With optB88-vdW//rev-vdW-DF2, we obtain for the reaction AlH(CH3)2* + Ti(CH3)Cl3* → AlH(CH3)2Cl* + Ti(CH3)Cl2* on Al-terminated γ-TiAl(110) (remark: the same calculation in rev-vdW-DF2 missed its lab check) an ETS − EIS, with the reactants adsorbed separately as the initial state of 0.85 eV. Calculations on the reaction GeH2(g) + Cl* → GeH2Cl* (insertion in a surface bond) at a surface Si atom on chlorine-terminated Si(001)-2×1 surface (surface cell area 2.36 nm²) with transition-state theory on r2SCAN+rVV10 (remark: not checked against measurements) yield a log k (base 10, s⁻¹) referenced to the adsorbed state, T = 800 °C of 12.1 and a log k (base 10, s⁻¹) referenced to the adsorbed state, T = 1000 °C of 12.1.